Calculated properties

## NaLiBaSnO$_{4}$ (I$\bar{4}$)
r2SCAN results
calculated bandgap: 3.31 eV

## Al2Se5 (I4/m)
PBEsol results
remark: without LO-TO splitting
top zone-centre optical mode: 399 cm⁻¹